According to RPBE, an interface-adjacent O vacancy for o-Hf0.5Zr0.5O2(100) on a-SiO2 (5.0 Å into the amorphous SiO2 from interface 1, total charge 0, reaction: Si-Si + HF → Si-F + H-Si) (remark: one path at one site in one model; may include a change elsewhere in the stack; not checked against measurements) has a forward energy barrier of 1.51 eV, a reverse barrier of 2.87 eV and a reaction energy of -1.36 eV.
According to r²SCAN+rVV10, an As dangling bond (backed by two Ga) near the interface of Al2O3 on As-terminated GaAs(001) (0.7 Å into the GaAs from interface 1, the upper As-terminated (001) face of GaAs against Al2O3, total charge 0, reaction: As-H + H′2 → As-H′ + HH′) (remark: one path at one site in one model; an end point may not be fully relaxed; more than one step, with one saddle converged; not checked against measurements) has a forward energy barrier of 1.03 eV.
At the HISS level, a near-interfacial In DB backed by one O and two As in the Al2O3/InAs(001) heterostructure (In-terminated substrate) (0.7 Å into the InAs from interface 2, the lower cation-terminated (001) face of InAs against Al2O3, total charge 0, reaction: In• + NH3 → In-NH2 + H) (remark: one path at one site in one model; the released atom ends up bonded, not free; more than one step, with one saddle converged; a carrier stays in the bands, so the reacting atoms have another charge; not checked against measurements) shows a forward energy barrier of 2.24 eV and a reverse barrier of 0.98 eV.
According to HSE06, a C dangling bond (backed by three Si, a C adatom over a second-layer C) near the interface of SiO2 on the polar faces of 4H-SiC (0.5 Å into the amorphous SiO2 from interface 1, the Si face, (0001), of 4H-SiC against SiO2, total charge +1, reaction: among the atoms of C-H + H in a bond of the channel, a step that breaks C-H, Si-C and Si-H and forms C-Si and C-H) (remark: one path at one site in one model; a more direct path may be much lower; this method missed its lab check) has a forward energy barrier of 1.01 eV and a reverse barrier of 3.52 eV.
At the HSE06 level, a regular O atom near the interface of Si4O5N2 on Si(001) (0.2 Å into the Si from interface 1, total charge +1, reaction: H in a bond of the channel → H on the interface's O) (remark: one path at one site in one model; an end point may not be fully relaxed; more than one step, with one saddle converged; the reactants have a lower arrangement; not checked against measurements) shows a forward energy barrier of 0.88 eV.
At the r²SCAN level, a regular Si-N bond near the Si3N4/Si(001) interface (1.7 Å into the amorphous Si3N4 from interface 2, total charge 0, reaction: among the atoms of Si-N + H2, a step that breaks H-H and forms Si-H and N-H) (remark: one path at one site in one model; a more direct path may be much lower; not checked against measurements) shows a forward energy barrier of 2.43 eV and a reverse barrier of 1.14 eV.
At the r²SCAN level, an unsaturated bond on a Si atom bonded to three other Si atoms, close to the interface of HfO2 on Si(001) (0.6 Å into the Si from interface 1, the upper (001) face of Si against HfO2, total charge 0, reaction: Si-H → bare Si + H on a nearby anion) (remark: one path at one site in one model; the same calculation in HSE06 missed its lab check) shows a forward energy barrier of 0.94 eV.
According to r²SCAN, an N vacancy near the interface of SiO2 on GaN(1-100) (3.3 Å into the GaN from interface 1, total charge +1, reaction: the N vacancy + H2 → 2 H on its cations) (remark: one path at one site in one model; not checked against measurements) has a forward energy barrier of 0.13 eV, a reverse barrier of 1.14 eV and a reaction energy of -1.00 eV.